US₂Cl₂ (R-3m, #166) by HSE06+D3(BJ) → theoretical bandgap energy 2.59 eV
Ta2VW3 (P4/mmm), neutral V-on-Ta antisite, 24-atom cell by optB88-vdW → DOS within ~0.4 eV of E_F 0.820 states/eV per atom
BaCuBi intermetallic (I4₁md, #109), (1 1 0)-oriented surface, film 5.0 angstroms in thickness by DFT-HSE06 → theoretical bandgap energy 0.65 eV
strontium rhodium gold nitride Sr₂RhAuN (P4/mmm, #123) by v2-sregTM → DOS within ~0.4 eV of E_F 0.390 states/eV per atom
Ir₅ZnAl₄ intermetallic (P4/mmm, #123), Ge at the Al position (8-fold site), site fraction 1/16 by r²SCAN+SOC → DOS within ~0.4 eV of E_F 0.192 states/eV per atom
Be₂Ru intermetallic (P6₃/mmc, #194), neutral Ru-on-Be antisite (site 1 of 2), 36-atom host supercell by DFT-r2SCAN → DOS within ~0.4 eV of E_F 0.619 states/eV per atom
CsBH4 (F-43m), (001) surface, 14.4 Å film by rev-vdW-DF2 → γ_surf 0.15 J m-2
Pd6Cu3AgSb2 (Cm) by PET-OMAD-S (machine-learned potential) → bulk modulus 150 GPa
Ti2GaC MAX phase (P63/mmc), (10-10) surface, 10.5 Å film by DFT (LDA) → DOS within ~0.2 eV of E_F 0.663 states/eV per atom
CaHf4S8 (R-3m) by optB88-vdW → DOS within ~0.4 eV of E_F 0.327 states/eV per atom
Hf5S5Se3Te2 (Cm), sheet, 1 layer by r²SCAN+D3(BJ) → EA 4.79 eV
strontium ruthenium cobalt oxide SrRuCoO₆ (P312, #149), neutral O-site vacancy, 27-atom host supercell by TM → total spin moment per cell 5 μ_B, maximum site-projected spin moment 1.141 μ_B